Simulation summary

At the mBEEF level, cubic HfGe5N8 (F-43m) shows an E_mix (ref. Ge3N4 and Hf3N4, both Fd-3m) of 88.71 meV/atom.
At the HSE level, rhombohedral Hf5GeN8 (R-3m) (remark: doubtful: it includes the strain energy of another functional's geometry) shows an E_mix (ref. Ge3N4 and Hf3N4, both Fd-3m) of 111.5 meV/atom.
According to RPA@r²SCAN, rhombohedral Hf3Ge3N8 (R-3m) has an E_mix (ref. Ge3N4 and Hf3N4, both Fd-3m) of 200.2 meV/atom.